MgP2 (I4_122, no. 98) by hybrid DFT (HSE06) → ΔEf -0.5 eV per atom